Computed values

compound & symmetry & case & method & remark & surface energy [J/m²] \\
\hline
Rb2Pd3S4 & Fddd & (010) surface, 8.0 Å film & DFT (LDA) & doubtful: it includes the strain energy of another functional's geometry & 0.98 \\